Task: estimate the HSE06 result for Sc2SiO5 [Pnnm].
Answer: calculated least direct gap 6.52 eV

Q: What does HSE06 give for BiCu2SbSe4 [Pmn21]?
A: The calculated least direct gap is 1.31 eV.